Computed values

Formula & Space group & System & Theory & Remark & Result \\
\hline
IGZO (InGaZnO$_4$) & - & knocked-on oxygen atom, layered Ga/Zn-ordered structure (b < a < c), 1 Ga + 3 In bonded neighbours, 182-atom box, T = 0 K, kick tilted about 3° from [$\bar{1}$00], 28° off the nearest bond direction, miss distance 1.1 Å to the In atom 2.0 Å ahead, single 22.6 eV run & r2SCAN molecular dynamics & may be off, as a trajectory didn't conserve energy well & PKA displacement at t = 2.73 fs 0.45 Å; PKA displacement at t = 4.09 fs 0.66 Å; PKA displacement at t = 5.49 fs 0.86 Å; PKA displacement at t = 8.55 fs 1.20 Å; PKA displacement at t = 12.28 fs 1.50 Å; PKA displacement at t = 18.81 fs 2.03 Å \\
hexagonal gallium(III) nitride (GaN) & P6$_3$mc & knocked-on gallium atom, wurtzite-type, 192-atom supercell at 0 K, one trajectory with recoil energy 27.1 eV, recoil atom 4-fold coordinated by N, moving toward one bonding partner ~3° off their bond axis, 3° from head-on with a bonding partner, polar angle 108° from c, N atom 1.9 Å along the launch line and 0.1 Å off it & r2SCAN molecular dynamics & - & PKA displacement at t = 58.8 fs 2.14 Å; PKA displacement at t = 86.1 fs 2.34 Å; PKA displacement at t = 129.55 fs 2.49 Å; PKA displacement at t = 192.88 fs 2.70 Å; PKA displacement at t = 290.49 fs 2.85 Å; PKA displacement at t = 434 fs 3.24 Å \\
tungsten disulphide (WS$_2$) & - & knocked-on tungsten atom, 2H stacking, CN = 6 (S), N = 150 atoms, T = 0 K, lattice from r2SCAN+rVV10, recoil tilted ~3° from [$\bar{1}$010], 38° from the vector to a bonded atom, impact parameter b = 1.5 Å for the S 1.9 Å downrange, E$_{PKA}$ = 32.6 eV, single run & r2SCAN molecular dynamics & may be off, as a trajectory didn't conserve energy well & PKA displacement at t = 8.88 fs 0.51 Å; PKA displacement at t = 13.05 fs 0.73 Å; PKA displacement at t = 20.08 fs 1.06 Å; PKA displacement at t = 29.52 fs 1.41 Å; PKA displacement at t = 41.28 fs 1.70 Å; PKA displacement at t = 66.12 fs 1.99 Å \\
antimony(III) telluride (Sb$_2$Te$_3$) & - & knocked-on antimony atom, tetradymite structure, primary knock-on atom coordinated by 6 Te, 140-atom simulation cell at 0 K with the r2SCAN+rVV10 lattice, Miller-Bravais recoil direction [-0.38 -0.62 1 0.15], 31° from the nearest bond direction, straight-line path passing 1.5 Å from the Te atom 2.6 Å ahead, single 7.57 eV recoil event & r2SCAN molecular dynamics & - & PKA displacement at t = 866.24 fs 2.64 Å; PKA displacement at t = 1293.74 fs 2.62 Å \\
disilicon dinitride oxide (Si$_2$N$_2$O) & - & knocked-on nitrogen atom, sinoite-type, a > b > c, coordinated by 3 Si, 200-atom cell, T = 0 K, initial velocity along [-0.17 1 -0.64], 54° from a bond vector toward a neighbor, aimed to miss the Si atom 1.0 Å ahead by 1.4 Å, one run at a recoil energy of 17.2 eV & r2SCAN molecular dynamics & - & PKA displacement at t = 27.66 fs 2.22 Å; PKA displacement at t = 39.22 fs 2.59 Å; PKA displacement at t = 58.4 fs 2.82 Å; PKA displacement at t = 86.47 fs 2.26 Å; PKA displacement at t = 132.08 fs 2.30 Å; PKA displacement at t = 195.24 fs 1.99 Å \\
Al2O3 & - & recoiling Al atom, corundum structure, bonded to 6 O, 190-atom cell at 0 K, kicked along [0.22 -0.47 0.25 1], 41° from pointing at a bonded neighbour, on a line that passes 0.7 Å from the Al atom 2.6 Å ahead, one trajectory after a recoil of 39.1 eV & r2SCAN molecular dynamics & - & PKA displacement at t = 36.32 fs 1.78 Å; PKA displacement at t = 54.84 fs 1.81 Å; PKA displacement at t = 80.67 fs 1.66 Å; PKA displacement at t = 120.81 fs 1.13 Å; PKA displacement at t = 182.57 fs 0.19 Å; PKA displacement at t = 271.43 fs 0.37 Å \\
cubic gallium antimonide (GaSb) & F$\bar{4}$3m & knocked-on gallium atom, E$_{PKA}$ = 14.3 eV, single run, coordination 4 Sb, 144-atom box, 0 K, recoil angle ≈3° to [111] and 3° to a PKA-to-neighbor bond vector, impact parameter b = 0.1 Å for Sb 2.6 Å ahead & r2SCAN molecular dynamics & the pseudopotentials are a few % off in the closest collision & PKA displacement at t = 6.61 fs 0.41 Å; PKA displacement at t = 8.47 fs 0.52 Å; PKA displacement at t = 12.41 fs 0.74 Å; PKA displacement at t = 17.16 fs 0.95 Å; PKA displacement at t = 26.77 fs 1.06 Å; PKA displacement at t = 38.44 fs 0.87 Å \\
cubic aluminum arsenide (AlAs) & F$\bar{4}$3m & knocked-on aluminum atom, 10.9 eV PKA bonded to 4 As, 144-atom supercell, 0 K, recoil along [-1 1 0.2], 43° from the direction to a bonded neighbor, impact parameter 0.6 Å relative to the Al atom 4.0 Å ahead, single trajectory & r2SCAN molecular dynamics & - & PKA displacement at t = 407.23 fs 4.64 Å \\
aluminium fluoride (AlF$_3$) & - & knocked-on aluminum atom, α-AlF$_3$, CN = 6 (F), 176 atoms, 0 K, knock-on along the Miller–Bravais direction [-0.73 1 -0.27 0.68], 43° from the closest bond, miss distance 0.8 Å to the F atom 3.6 Å in front, one MD run with 29.7 eV PKA energy & r2SCAN molecular dynamics & - & PKA displacement at t = 36.16 fs 2.89 Å; PKA displacement at t = 53.35 fs 3.51 Å; PKA displacement at t = 80.09 fs 3.27 Å; PKA displacement at t = 123.17 fs 2.64 Å; PKA displacement at t = 181.71 fs 2.13 Å; PKA displacement at t = 272.7 fs 1.81 Å \\